{"formula": "Si: silicon with 3 B added and 1 Si removed, in charge state −1, structure 49ca21", "xc": "PBEsol", "energy from the start [eV]": -0.89}
{"formula": "HfO2: monoclinic HfO2 with 1 Ag, 1 C, 1 O and 1 H added, in charge state +2, structure 152d85", "xc": "PBEsol", "energy from the start [eV]": -6.08}
{"formula": "SiC: 4H-SiC with 2 Al and 3 C added, and 2 Si removed, in charge state −1, structure 0b7326", "xc": "r2SCAN", "energy from the start [eV]": -0.57}